Computed values

Ga7N3P4 in Cm, monoclinic; DFT (r2SCAN); lattice parameter a: 6.197 Å; lattice constant b: 3.578 Å; c-axis lattice parameter: 20.65 Å
intermetallic Ru3Ir2Co(10-10) in P-3m1, trigonal, slab thickness = 9.2 Å; r²SCAN+rVV10; vacuum work function: 4.89 eV
francium silver antimonide (Fr3Ag3Sb2) in R-3m, rhombohedral, Hg incorporated on the Ag sublattice (Hg_Ag), on 1 of 12 sublattice sites; hybrid DFT (HSE06); calculated largest gap near E_F: 1.621 eV; calculated energy of the lowest unoccupied state relative to the highest occupied state: 0.000 eV
MgScAu2 in Fm-3m; DFT (r2SCAN); cell volume per atom: 18.4 Å³/atom
Sr3NbFe2O9 in P-3m1, neutral Sr vacancy (site 1 of 2), 45-atom cell; hybrid DFT (HSE06); D(E) averaged from about 0.4 eV below to about 0.4 eV above E_F: 0.052 states/eV per atom; spin polarization ratio near the Fermi energy: 98.95 %; net spin magnetization integrated over the cell: 25 μ_B; largest on-site spin moment: 3.766 μ_B
Ti5Se4 in I4/m, P substituting for Se, 1 in 12; DFT (r2SCAN); D(E) averaged from about 0.4 eV below to about 0.4 eV above E_F: 0.778 states/eV per atom
perovskite PbCaO3(100), slab thickness = 11.8 Å; r²SCAN+rVV10; CBM depth below vacuum: 5.54 eV
RbY2TlS4 in P-6m2, (11-20) surface, 4.0 Å film; HISS; calculated lowest direct band-gap energy E_dir: 4.094 eV